[DD-PBE0 on HSE06 geometries] α-Al2O3 (R-3c), N on O's site next to a vacancy of O, charge 0, spin 1/2, about C1 symmetry, nucleus: Al with 5 O at 1.87 to 2.04 Å and 1 N at 1.88 Å, 5.76 Å from the atom with the most spin (remark: the isotropic part lacks core polarization): a_iso(²⁷Al) = 25.6 MHz, b(²⁷Al) = (A∥ − A_iso)/2 = 1.60 MHz
[PBEsol on HSE06 geometries] wurtzite AlN, H interstitial next to a C substitutional on N, charge -1, spin 1/2, about Cs symmetry, nucleus: Al with 4 N at 1.90 to 1.93 Å and 1 H at 2.10 Å, 2.1 Å from the atom with the most spin, mean of 2 alike (remark: this charge is never the stable one; the isotropic part lacks core polarization): a_iso(²⁷Al) = -3.03 MHz, b(²⁷Al) = (A∥ − A_iso)/2 = 3.55 MHz